DFT results

Formula  Symmetry  Theory  Slope of ln(magnetic moment) vs. ln(volume)  Bulk modulus −V(∂P/∂V) [GPa]
BiIrO$_{4}$  #15  r2SCAN  0.48  96.0
AlFePd$_{6}$  #65  r2SCAN  0.04  175